{"formula": "C", "sg": "Fd-3m", "case": "Tl substituting for C at an intrinsic stacking fault (ISF) on (111), defect charge of -1", "xc": "r²SCAN (VASP)", "thallium Bader net charge at the nearest site to the fault plane [e]": 0.9, "closest thallium–carbon contact at the position nearest the plane of the fault [Å]": 1.919, "off-site shift Δr(Tl) at the site closest to the fault [Å]": 0.05, "Bader charge on Tl in the bulk-like region far from the fault [e]": 0.9, "smallest thallium–carbon separation well away from the fault [Å]": 1.927, "Tl off-site displacement (far from the fault plane) [Å]": 0.01}
{"formula": "dissociation of adsorbed Ir(C2H4) into Ir* and C2H4* on Ir(211)", "xc": "non-spin-polarized r²SCAN+rVV10//rev-vdW-DF2 in VASP", "remark": "the same calculation in rev-vdW-DF2 missed its lab check; these minima needn't be the lowest", "forward barrier height from the neighbouring reactant-side minimum to the transition state [eV]": 0.146, "reverse E_a from the product-side minimum next to the TS [eV]": 0.278}
{"formula": "clean Cu(111) surface", "case": "RuO4 adsorbed on a full inhibitor layer of hexanethiol (bound by HexSH → C6H13S* + ½ H2; 6.1 per nm²), 1.48 nm² surface unit cell", "xc": "transition-state theory on optB88-vdW//r²SCAN+rVV10", "remark": "not checked against measurements; the adsorbed precursor has a lower state, perhaps behind a barrier; with estimated vibrations", "activation energy of non-dissociative desorption at 250 °C (Arrhenius) [eV]": 0.67, "base-10 logarithm of the rate constant for desorption of the intact molecule in s⁻¹ at 150 °C": 7.4, "base-10 logarithm of the rate constant for desorption of the intact molecule in s⁻¹ at 250 °C": 9.0, "base-10 logarithm of the rate constant for desorption of the intact molecule in s⁻¹ at 350 °C": 10.0}
{"formula": "gas-phase ligand-exchange reaction CuCl + AlI3 → CuI + AlClI2", "xc": "ωB97X-D3(BJ)", "Cu-I distance (new bond, first product) [Å]": 2.37, "Mayer bond order of the new Cu-I bond in the first product": 1.04, "charge on Cu in the first product from Hirshfeld population analysis [e]": 0.36}
{"formula": "wz-AlN with a cation-site Sc concentration of 16.7%", "case": "zero stress, single Al40Sc8N48 SQS, lowest-energy unconstrained switching path found, 48 f.u. reversed", "xc": "PBEsol", "remark": "not checked against measurements", "polarization switching barrier [meV per formula unit]": 73.8}
{"formula": "Si(111) with one Cl on each top Si atom", "case": "etch step (*Si)3SiCl + Cl2(g) → (*Si)2SiCl2 + *SiCl (Cl2 breaking the Si-Si back bond), surface unit cell of 1.15 nm²", "xc": "rev-vdW-DF2//r²SCAN+rVV10", "remark": "not checked against measurements", "energy of adsorption before the reaction step (negative if bound) [eV]": -0.15}
{"formula": "Pbcn HfO2 (100) slab in vacuum (6 cation layers)", "case": "Miller indices referred to a 4.9 × 5.7 × 5.2 Å cell, under +3% biaxial strain, clean surfaces", "xc": "r²SCAN+rVV10", "remark": "not checked against measurements", "⟨d_M–O⟩ for surface μ_2-O [Å]": 1.95, "average Bader charge of surface O_2c [e]": -1.21, "⟨d_M–O⟩ for surface μ_3-O [Å]": 2.08, "average Bader charge of surface O_3c [e]": -1.30}
{"formula": "Ru adatom on a free-standing 1T-PtSe2 monolayer with a nearest-neighbour Se divacancy across the layer, one vacancy in the top and one in the bottom face", "xc": "RPBE on r²SCAN+rVV10 geometries", "remark": "the same calculation in r2SCAN+rVV10 missed its lab check; a lower state that displaces an atom of the sheet isn't counted", "adsorption energy at the most stable site, relative to the isolated atom (positive = bound) [eV]": 4.00, "relative energy of the deepest site (zero: adatom on pristine sheet) [eV]": -1.41}